We ran r²SCAN+rVV10 on ZrMoS4 [No. 187] and found that its softest optical mode frequency at q = 0 (negative if unstable) is 25.27 cm⁻¹.